Calculated properties

A V_{Sr}⁰ center (site 2 of 2) in Sr2RhZn [R3m, #160] (28-atom cell) was studied in DFT-HSE06, where its density of states within about 0.4 eV of the Fermi energy equals 0.496 states/eV per atom.